Calculated properties

The reaction Ge-O-H* + InMe3 → Ge-O-InMe2* + CH4 (next cycle's ligand exchange; following O-H* + GeCl4 → O-GeCl3* + HCl and then O-GeCl3* + H2O → O-GeCl2(OH)* + HCl and then O-GeCl2(OH)* + H2O → O-GeCl(OH)2* + HCl and then O-GeCl(OH)2* + H2O → O-Ge(OH)3* + HCl; the grafted Ge is bonded to one O of the surface) on low-cristobalite SiO2(101) carrying 4.9 single (Q³) SiOH groups per 100 Å² (computational cell spanning 1.63 nm^2) was studied in transition-state theory on HSE06-D3(BJ)//r2SCAN+rVV10 with a ωB97M-V cluster correction (remark: r2SCAN+rVV10 missed its lab check on barriers), where its log10 of the rate of crossing the barrier in s⁻¹ (from the gas at 1 Torr, per free site, 100 °C) equals 2.4, its log10 of the rate of crossing the barrier in s⁻¹ (from the gas at 1 Torr, per free site, 200 °C) equals 2.0, its log10 of the rate of crossing the barrier in s⁻¹ (from the gas at 1 Torr, per free site, 300 °C) equals 1.7, its log10 of the rate of crossing the barrier in s⁻¹ (from the gas at 1 Torr, per free site, 400 °C) equals 1.6, its log10 of the rate constant of crossing the barrier in s⁻¹ (from the adsorbed state, 100 °C) equals 2.8 and its log10 of the rate constant of crossing the barrier in s⁻¹ (from the adsorbed state, 200 °C) equals 4.8. Within transition-state theory on RPBE//r2SCAN+rVV10, the reaction GaCl3(g) → GaCl2* + Cl* (dissociative adsorption) at the two atoms of one dimer (bare As and bare As) on clean InAs(001)-β2(2×4) (the dimer is a top one, 2.96 nm² cell) (remark: r2SCAN+rVV10 missed its lab check on barriers; a lower path may exist) is found to have a log10 of the rate of crossing the barrier in s⁻¹ (from the gas at 1 Torr, per free site, 400 °C) of -5.8, a log10 of the rate of crossing the barrier in s⁻¹ (from the gas at 1 Torr, per free site, 550 °C) of -4.3, a log10 of the rate of crossing the barrier in s⁻¹ (from the gas at 1 Torr, per free site, 700 °C) of -3.3, a log10 of the rate constant of crossing the barrier in s⁻¹ (from the adsorbed state, 400 °C) of 0.7, a log10 of the rate constant of crossing the barrier in s⁻¹ (from the adsorbed state, 550 °C) of 3.0 and a log10 of the rate constant of crossing the barrier in s⁻¹ (from the adsorbed state, 700 °C) of 4.6. The etch step (*C)2(*CH)CH + HCl(g) → (*C)(*CH)CHCl + *CH (HCl breaking the C-C back bond) on mono-H-terminated diamond(100)-(2×1) with one H per dimer atom (lateral cell size: 1.01 nm²) was studied in transition-state theory on rev-vdW-DF2//r2SCAN+rVV10 (remark: r2SCAN+rVV10 missed its lab check on barriers), where its log10 of the rate of crossing the barrier in s⁻¹ (from the gas at 1 Torr, per free site, 25 °C) equals -61.8, its log10 of the rate of crossing the barrier in s⁻¹ (from the gas at 1 Torr, per free site, 250 °C) equals -34.2, its log10 of the rate of crossing the barrier in s⁻¹ (from the gas at 1 Torr, per free site, 600 °C) equals -19.5 and its log10 of the rate constant of crossing the barrier in s⁻¹ (from the adsorbed state, 25 °C) equals -55.4. The etch step (*Si)SiCl3 + Cl(g) → *Si• + SiCl4(g) (Cl• breaking the last Si-Si back bond; once the site has reacted with 2 Cl2) on Si0.5Ge0.5(100) 2×1 with a single Cl bonded to each dimer atom (site with one Si initially bonded to three Cl (2.05, 2.06, 2.06 Å) and one Si (2.46 Å), cell area 1.22 nm²) was studied in transition-state theory on HSE06-D3(BJ)//r2SCAN+rVV10 with a CCSD(T) cluster correction (remark: this method missed its lab check on barriers; includes the strain of a crowded layer; one random arrangement of the alloy; semilocal DFT tends to lower or remove radicals' barriers; without the halogen atom's spin-orbit coupling), where its log10 of the rate of crossing the barrier in s⁻¹ (from the gas at 1 Torr, per free site, 25 °C) equals -3.8, its log10 of the rate of crossing the barrier in s⁻¹ (from the gas at 1 Torr, per free site, 250 °C) equals -0.4 and its log10 of the rate of crossing the barrier in s⁻¹ (from the gas at 1 Torr, per free site, 600 °C) equals 1.5. The etch step (*C)3Si• + CH2F2(g) → (*C)3SiF + CH2F(g) (the dangling bond taking F from CH2F2) on 4H-SiC(0001):H (1 H per top Si) (lateral cell size: 0.98 nm²) was studied in transition-state theory on HSE06-D3(BJ)//r2SCAN+rVV10 with a CCSD(T) cluster correction (remark: this method missed its lab check on barriers; on the hexagonally stacked one of this polytype's two terraces; semilocal DFT tends to lower or remove radicals' barriers), where its log10 of the rate of crossing the barrier in s⁻¹ (from the gas at 1 Torr, per free site, 25 °C) equals -14.8, its log10 of the rate of crossing the barrier in s⁻¹ (from the gas at 1 Torr, per free site, 250 °C) equals -7.1, its log10 of the rate of crossing the barrier in s⁻¹ (from the gas at 1 Torr, per free site, 600 °C) equals -2.8 and its log10 of the rate constant of crossing the barrier in s⁻¹ (from the adsorbed state, 25 °C) equals -6.6. Within transition-state theory on HSE06-D3(BJ)//r2SCAN+rVV10 with a ωB97M-V cluster correction, the etch step (*Si)3Si(CH3) + H2O(g) → (*Si)2Si(CH3)(OH) + *SiH (H2O breaking the Si-Si back bond) on H-terminated Si(111) (one H per surface Si atom) (lateral cell size: 1.15 nm²) (remark: r2SCAN+rVV10 missed its lab check on barriers) is found to have a log10 of the rate of crossing the barrier in s⁻¹ (from the gas at 1 Torr, per free site, 25 °C) of -32.3, a log10 of the rate of crossing the barrier in s⁻¹ (from the gas at 1 Torr, per free site, 250 °C) of -17.6, a log10 of the rate of crossing the barrier in s⁻¹ (from the gas at 1 Torr, per free site, 600 °C) of -9.7 and a log10 of the rate constant of crossing the barrier in s⁻¹ (from the adsorbed state, 25 °C) of -26.3. The reaction Si2Cl6(g) → Si2Cl5* + Cl* (dissociative adsorption; the two halves go to facing atoms of two dimer rows) at whichever two nearby dimer atoms give the lowest path (bare Ge and bare Ge) on clean Ge(001)-2x1 (2.56 nm² simulation cell) was studied in transition-state theory on RPBE//r2SCAN+rVV10 (remark: r2SCAN+rVV10 missed its lab check on barriers), where its log10 of the rate of crossing the barrier in s⁻¹ (from the gas at 1 Torr, per free site, 300 °C) equals -8.3, its log10 of the rate of crossing the barrier in s⁻¹ (from the gas at 1 Torr, per free site, 400 °C) equals -7.0 and its log10 of the rate of crossing the barrier in s⁻¹ (from the gas at 1 Torr, per free site, 500 °C) equals -6.1. Within transition-state theory on ωB97M-V//r2SCAN+rVV10, the reaction H2 → H* + H* (dissociative adsorption) on adsorbate-free GaAs(110) (1.35 nm² simulation cell) (remark: r2SCAN+rVV10 missed its lab check on barriers) is found to have a log10 of the rate of crossing the barrier in s⁻¹ (from the gas at 1 Torr, per free site, 100 °C) of -14.9, a log10 of the rate of crossing the barrier in s⁻¹ (from the gas at 1 Torr, per free site, 200 °C) of -10.9, a log10 of the rate of crossing the barrier in s⁻¹ (from the gas at 1 Torr, per free site, 300 °C) of -8.4 and a log10 of the rate of crossing the barrier in s⁻¹ (from the gas at 1 Torr, per free site, 400 °C) of -6.5. Within transition-state theory on rev-vdW-DF2//r2SCAN+rVV10, the etch step (*N)(*O)2Si(NH2) + HF(g) → (*O)2SiF(NH2) + *NH (HF breaking the Si-N back bond) on amorphous Si2N2O with surface concentrations [NH2] = 1.7 nm⁻², [OH] = 3.4 nm⁻² and [NH] = 3.4 nm⁻² (Si site, starting coordination 2 O (1.63, 1.64 Å) + 2 N (1.71, 1.72 Å), rupture of the 1.72 Å bond, lateral cell area 1.18 nm²) (remark: r2SCAN+rVV10 missed its lab check on barriers; a lower path may exist; its edge-sharing tetrahedra may be unusually reactive; one patch of a glass that a learned potential made; one site of one small amorphous model; the surface is metastable, as it has a lower form) is found to have a log10 of the rate of crossing the barrier in s⁻¹ (from the gas at 1 Torr, per free site, 250 °C) of -1.5, a log10 of the rate of crossing the barrier in s⁻¹ (from the gas at 1 Torr, per free site, 600 °C) of 0.1, a log10 of the rate constant of crossing the barrier in s⁻¹ (from the adsorbed state, 25 °C) of -8.7, a log10 of the rate constant of crossing the barrier in s⁻¹ (from the adsorbed state, 250 °C) of 0.6 and a log10 of the rate constant of crossing the barrier in s⁻¹ (from the adsorbed state, 600 °C) of 5.6. Within transition-state theory on rev-vdW-DF2//r2SCAN+rVV10, the reaction SiH4(g) + H* → SiH3* + H2(g) (exchange with a surface group; the molecule's Si atom gives one of its own H atoms to the leaving group, and takes the surface's) at a surface Sn atom next to Ge on H-passivated Ge(001)-(2×1) (2.56 nm² simulation cell) (remark: not checked against measurements; a lower path may exist) is found to have a log10 of the rate of crossing the barrier in s⁻¹ (from the gas at 1 Torr, per free site, 300 °C) of -12.8, a log10 of the rate of crossing the barrier in s⁻¹ (from the gas at 1 Torr, per free site, 400 °C) of -10.0, a log10 of the rate of crossing the barrier in s⁻¹ (from the gas at 1 Torr, per free site, 500 °C) of -8.0 and a log10 of the rate constant of crossing the barrier in s⁻¹ (from the adsorbed state, 300 °C) of -5.2. The reaction O-BCl2* + H2O → O-BCl(OH)* + HCl (co-reactant's ligand exchange; following O-H* + BCl3 → O-BCl2* + HCl; the grafted B is bonded to one O of the surface) on hydroxylated Al2O3(0001) of the α phase, with 15.3 bridging OH groups per nm² (computational cell spanning 1.37 nm^2) was studied in transition-state theory on r2SCAN+rVV10 (remark: this method missed its lab check on barriers; a lower path may exist), where its log10 of the rate of crossing the barrier in s⁻¹ (from the gas at 1 Torr, per free site, 100 °C) equals 4.6, its log10 of the rate of crossing the barrier in s⁻¹ (from the gas at 1 Torr, per free site, 200 °C) equals 3.8, its log10 of the rate of crossing the barrier in s⁻¹ (from the gas at 1 Torr, per free site, 300 °C) equals 3.3, its log10 of the rate of crossing the barrier in s⁻¹ (from the gas at 1 Torr, per free site, 400 °C) equals 2.9, its log10 of the rate constant of crossing the barrier in s⁻¹ (from the adsorbed state, 100 °C) equals 6.1 and its log10 of the rate constant of crossing the barrier in s⁻¹ (from the adsorbed state, 200 °C) equals 7.2. Within transition-state theory on RPBE//r2SCAN+rVV10, the reaction C3H8(g) → CH(CH3)2* + H* (dissociative adsorption; CH(CH3)2 goes to the In adatom and H to the In rest atom) at an adatom and the nearest rest atom (bare In and bare In) on clean InN(0001)-(2×2) with In adatoms (1.30 nm² simulation cell) (remark: r2SCAN+rVV10 missed its lab check on barriers; its electronic state is in doubt; the path was followed in a higher electronic state) is found to have a log10 of the rate of crossing the barrier in s⁻¹ (from the gas at 1 Torr, per free site, 400 °C) of -12.9, a log10 of the rate of crossing the barrier in s⁻¹ (from the gas at 1 Torr, per free site, 550 °C) of -10.1 and a log10 of the rate of crossing the barrier in s⁻¹ (from the gas at 1 Torr, per free site, 700 °C) of -8.2. The reaction AlMe3 → AlMe2* + Me* (dissociative adsorption) on pristine Al(111) surface (1.10 nm² simulation cell) was studied in transition-state theory on r2SCAN+rVV10 (remark: this method missed its lab check on barriers), where its log10 of the rate of crossing the barrier in s⁻¹ (from the gas at 1 Torr, per free site, 200 °C) equals 4.1, its log10 of the rate of crossing the barrier in s⁻¹ (from the gas at 1 Torr, per free site, 300 °C) equals 3.5, its log10 of the rate of crossing the barrier in s⁻¹ (from the gas at 1 Torr, per free site, 400 °C) equals 3.0, its log10 of the rate constant of crossing the barrier in s⁻¹ (from the adsorbed state, 100 °C) equals 9.2, its log10 of the rate constant of crossing the barrier in s⁻¹ (from the adsorbed state, 200 °C) equals 10.0 and its log10 of the rate constant of crossing the barrier in s⁻¹ (from the adsorbed state, 300 °C) equals 10.4. Within transition-state theory on HSE06-D3(BJ)//r2SCAN+rVV10 with a CCSD(T) cluster correction, the etch step (*N)2Si(OH)2 + H2O(g) → (*N)Si(OH)3 + *NH (H2O breaking the Si-N back bond, with a neighbouring group of the surface as the proton's relay; once the site has reacted with 1 H2O) on β-Si3N4(10-10) with 4.5 × 10¹⁴ NH2/cm² and 4.5 × 10¹⁴ NH/cm² (lateral cell size: 1.32 nm²) (remark: r2SCAN+rVV10 missed its lab check on barriers) is found to have a log10 of the rate of crossing the barrier in s⁻¹ (from the gas at 1 Torr, per free site, 25 °C) of -22.1, a log10 of the rate of crossing the barrier in s⁻¹ (from the gas at 1 Torr, per free site, 250 °C) of -11.6, a log10 of the rate of crossing the barrier in s⁻¹ (from the gas at 1 Torr, per free site, 600 °C) of -5.9, a log10 of the rate constant of crossing the barrier in s⁻¹ (from the adsorbed state, 25 °C) of -21.1, a log10 of the rate constant of crossing the barrier in s⁻¹ (from the adsorbed state, 250 °C) of -6.8 and a log10 of the rate constant of crossing the barrier in s⁻¹ (from the adsorbed state, 600 °C) of 0.8. The reaction NH3(g) + CH3* → NH2* + CH4(g) (exchange with a surface group; the molecule's H atom bonds to the surface group's C atom, and the rest of the molecule stays on the surface) at a surface Ga atom on otherwise clean GaN(10-10), strained by +1.5% in its plane (a neighbouring N bears H, 1.35 nm² cell) was studied in transition-state theory on HSE06-D3(BJ)//r2SCAN+rVV10 (remark: not checked against measurements), where its log10 of the rate of crossing the barrier in s⁻¹ (from the gas at 1 Torr, per free site, 700 °C) equals 1.7, its log10 of the rate of crossing the barrier in s⁻¹ (from the gas at 1 Torr, per free site, 900 °C) equals 1.8, its log10 of the rate of crossing the barrier in s⁻¹ (from the gas at 1 Torr, per free site, 1100 °C) equals 1.9, its log10 of the rate constant of crossing the barrier in s⁻¹ (from the adsorbed state, 700 °C) equals 5.1, its log10 of the rate constant of crossing the barrier in s⁻¹ (from the adsorbed state, 900 °C) equals 6.5 and its log10 of the rate constant of crossing the barrier in s⁻¹ (from the adsorbed state, 1100 °C) equals 7.5. Within transition-state theory on RPBE//r2SCAN+rVV10, the reaction O-Zr(C5H5)(NMe2)2* + H2O → O-Zr(C5H5)(NMe2)(OH)* + HNMe2 (co-reactant's ligand exchange; following O-H* + ZrCp(NMe2)3 → O-Zr(C5H5)(NMe2)2* + HNMe2; the grafted Zr is bonded to one O and one OH of the surface) on a-HfO2 slab with a surface OH concentration of 6.7 per nm² (computational cell spanning 1.19 nm^2) (remark: r2SCAN+rVV10 missed its lab check on barriers; one patch of a glass that a learned potential made) is found to have a log10 of the rate of crossing the barrier in s⁻¹ (from the gas at 1 Torr, per free site, 100 °C) of -5.0, a log10 of the rate of crossing the barrier in s⁻¹ (from the gas at 1 Torr, per free site, 200 °C) of -3.6, a log10 of the rate of crossing the barrier in s⁻¹ (from the gas at 1 Torr, per free site, 300 °C) of -2.7, a log10 of the rate of crossing the barrier in s⁻¹ (from the gas at 1 Torr, per free site, 400 °C) of -2.1 and a log10 of the rate constant of crossing the barrier in s⁻¹ (from the adsorbed state, 100 °C) of 3.6. The reaction In(CH3)3(g) + H* → In(CH3)2* + CH4(g) (exchange with a surface group; the molecule's C atom bonds to the surface group's H atom, and the rest of the molecule stays on the surface) at a surface P atom on H-covered 2×2 InP(001) surface (a single H on every dimer, surface cell of 1.39 nm²) was studied in transition-state theory on HSE06-D3(BJ)//r2SCAN+rVV10 (remark: not checked against measurements), where its log10 of the rate of crossing the barrier in s⁻¹ (from the gas at 1 Torr, per free site, 400 °C) equals 1.8, its log10 of the rate of crossing the barrier in s⁻¹ (from the gas at 1 Torr, per free site, 550 °C) equals 1.6, its log10 of the rate of crossing the barrier in s⁻¹ (from the gas at 1 Torr, per free site, 700 °C) equals 1.4, its log10 of the rate constant of crossing the barrier in s⁻¹ (from the adsorbed state, 400 °C) equals 6.1, its log10 of the rate constant of crossing the barrier in s⁻¹ (from the adsorbed state, 550 °C) equals 7.2 and its log10 of the rate constant of crossing the barrier in s⁻¹ (from the adsorbed state, 700 °C) equals 8.0. Within transition-state theory on r2SCAN+rVV10, the ligand transfer F* + SiH2Cl2 → Cl* + SiH2FCl, which hands Cl to a top Li atom (originally bonded to 5 F) on LiF(100) surface (in-plane supercell area: 1.18 nm2) (remark: this method missed its lab check on barriers; a higher saddle may lie on the way; a lower path may exist; the saddle may be that of another motion) is found to have a log10 of the rate of crossing the barrier in s⁻¹ (from the gas at 1 Torr, per free site, 150 °C) of -8.1, a log10 of the rate of crossing the barrier in s⁻¹ (from the gas at 1 Torr, per free site, 250 °C) of -6.3, a log10 of the rate of crossing the barrier in s⁻¹ (from the gas at 1 Torr, per free site, 350 °C) of -5.0, a log10 of the rate constant of crossing the barrier in s⁻¹ (from the adsorbed state, 150 °C) of -0.4, a log10 of the rate constant of crossing the barrier in s⁻¹ (from the adsorbed state, 250 °C) of 2.0 and a log10 of the rate constant of crossing the barrier in s⁻¹ (from the adsorbed state, 350 °C) of 3.6. The etch step *NH + HCl(g) → Cl (on 1 Al) + *NH-H (HCl splitting its H-Cl bond) on AlN(10-10) with each surface Al terminated by one F and each surface N by one H (lateral cell size: 0.93 nm²) was studied in transition-state theory on RPBE//r2SCAN+rVV10 (remark: not checked against measurements), where its log10 of the rate of crossing the barrier in s⁻¹ (from the gas at 1 Torr, per free site, 25 °C) equals -40.3, its log10 of the rate of crossing the barrier in s⁻¹ (from the gas at 1 Torr, per free site, 250 °C) equals -22.2 and its log10 of the rate of crossing the barrier in s⁻¹ (from the gas at 1 Torr, per free site, 600 °C) equals -12.4. Within transition-state theory on RPBE//r2SCAN+rVV10, the ligand transfer F* + SOCl2 → Cl* + SOFCl, which hands Cl to a top Al atom (originally bonded to 4 F and 2 O) on amorphous AlOF (1.39 nm² cell) (remark: r2SCAN+rVV10 missed its lab check on barriers; a higher saddle may lie on the way; a lower path may exist; one site of one small amorphous model; the barrier may be largely the molecule's release from another site; the starting site has a lower form) is found to have a log10 of the rate of crossing the barrier in s⁻¹ (from the gas at 1 Torr, per free site, 150 °C) of -18.7, a log10 of the rate of crossing the barrier in s⁻¹ (from the gas at 1 Torr, per free site, 250 °C) of -15.2 and a log10 of the rate of crossing the barrier in s⁻¹ (from the gas at 1 Torr, per free site, 350 °C) of -12.7. Within transition-state theory on r2SCAN+rVV10, the etch step CF3I(g) → CF3 (on 1 O) + I (on 2 Zn) (CF3I breaking its C-I bond) on bare wurtzite ZnO(10-10) (1.34 nm² cell) (remark: not checked against measurements) is found to have a log10 of the rate of crossing the barrier in s⁻¹ (from the gas at 1 Torr, per free site, 250 °C) of -5.3, a log10 of the rate of crossing the barrier in s⁻¹ (from the gas at 1 Torr, per free site, 600 °C) of -2.5, a log10 of the rate constant of crossing the barrier in s⁻¹ (from the adsorbed state, 25 °C) of -13.4, a log10 of the rate constant of crossing the barrier in s⁻¹ (from the adsorbed state, 250 °C) of -2.2 and a log10 of the rate constant of crossing the barrier in s⁻¹ (from the adsorbed state, 600 °C) of 3.7. Within transition-state theory on HSE06-D3(BJ)//r2SCAN+rVV10, the reaction Si2H6(g) → SiH3* + SiH3* (dissociative adsorption; SiH3 goes to the In atom and SiH3 to the Sb atom) at two bonded surface atoms (bare In and bare Sb) on bare InSb(110) surface (1.80 nm² simulation cell) (remark: r2SCAN+rVV10 missed its lab check on barriers) is found to have a log10 of the rate of crossing the barrier in s⁻¹ (from the gas at 1 Torr, per free site, 300 °C) of -6.0, a log10 of the rate of crossing the barrier in s⁻¹ (from the gas at 1 Torr, per free site, 400 °C) of -4.7, a log10 of the rate of crossing the barrier in s⁻¹ (from the gas at 1 Torr, per free site, 500 °C) of -3.8, a log10 of the rate constant of crossing the barrier in s⁻¹ (from the adsorbed state, 300 °C) of -1.6, a log10 of the rate constant of crossing the barrier in s⁻¹ (from the adsorbed state, 400 °C) of 0.5 and a log10 of the rate constant of crossing the barrier in s⁻¹ (from the adsorbed state, 500 °C) of 2.1. Within transition-state theory on HSE06-D3(BJ)//r2SCAN+rVV10 with a ωB97M-V cluster correction, the reaction SiHCl3(g) → SiHCl2* + Cl* (dissociative adsorption; SiHCl2 goes to the Ge atom and Cl to the B atom) at the two atoms of one dimer (bare Ge and bare B) on otherwise hydrogen-covered germanium (001)-(2×1) surface (2.56 nm² simulation cell) (remark: r2SCAN+rVV10 missed its lab check on barriers) is found to have a log10 of the rate of crossing the barrier in s⁻¹ (from the gas at 1 Torr, per free site, 300 °C) of -0.7, a log10 of the rate of crossing the barrier in s⁻¹ (from the gas at 1 Torr, per free site, 400 °C) of -0.5, a log10 of the rate of crossing the barrier in s⁻¹ (from the gas at 1 Torr, per free site, 500 °C) of -0.3, a log10 of the rate constant of crossing the barrier in s⁻¹ (from the adsorbed state, 300 °C) of 6.2, a log10 of the rate constant of crossing the barrier in s⁻¹ (from the adsorbed state, 400 °C) of 7.0 and a log10 of the rate constant of crossing the barrier in s⁻¹ (from the adsorbed state, 500 °C) of 7.6. Within transition-state theory on ωB97M-V//r2SCAN+rVV10, the ligand transfer F* + B(CH3)3 → CH3* + BF(CH3)2, which hands CH3 to the added Al atom (originally bonded to 5 F) on α-AlF3 (01-12) surface with one additional AlF3 unit on it (in-plane supercell area: 1.92 nm2) (remark: r2SCAN+rVV10 missed its lab check on barriers; a higher saddle may lie on the way; the saddle covers only a later part of the step) is found to have a log10 of the rate of crossing the barrier in s⁻¹ (from the gas at 1 Torr, per free site, 150 °C) of -7.9, a log10 of the rate of crossing the barrier in s⁻¹ (from the gas at 1 Torr, per free site, 250 °C) of -6.2, a log10 of the rate of crossing the barrier in s⁻¹ (from the gas at 1 Torr, per free site, 350 °C) of -5.0, a log10 of the rate constant of crossing the barrier in s⁻¹ (from the adsorbed state, 150 °C) of -3.0, a log10 of the rate constant of crossing the barrier in s⁻¹ (from the adsorbed state, 250 °C) of 0.1 and a log10 of the rate constant of crossing the barrier in s⁻¹ (from the adsorbed state, 350 °C) of 2.2.